Compound & System & Method & Remark & Vertical emission energy if radiative (electron capture at charge 0) [eV] & Vertical photoionization energy (electron release from charge -1) [eV] & Vertical emission energy if radiative (hole capture at charge -1) [eV] & Vertical photoionization energy (hole release from charge 0) [eV] \\
\hline
wurtzite AlN & carbon on the aluminum site (C$_\text{Al}$), net magnetization 1 μB (q = 0), 0 μB (q = -1) & HISS & such values missed their lab check & 0.28 & 3.83 & 2.79 & 6.34 \\
4H-SiC & vacancy-scandium pair (V$_\text{C}$–Sc$_\text{Si}$), on a hexagonal C lattice site and a quasi-cubic Si lattice site, total spin moment 1 μB in the 0 charge state and 0 μB in the -1 charge state & DFT-HSE06 & the spin is unsure; such energies were too low in their lab check & 0.70 & 1.55 & 1.59 & 2.44 \\